According to optB88-vdW, CsRbK₄O₂Cl₂ in P4/m, No. 83 (remark: doubtful: the cell and its end members may not have kept one structure) has an alloy formation enthalpy from the P4/mbm parent compounds RbK₂OCl and CsK₂OCl of 2.530 meV atom⁻¹.